Nb-Pt-In compound Nb$_6$PtIn (space group Pm$\bar{3}$, #200) by PBEsol+DMFT at 600 K with a fixed double counting -> magnetic-ion share of the DMFT DOS at the gap edge where that share is smaller (0 if gapless or if a wide band sets the gap) 0.00 %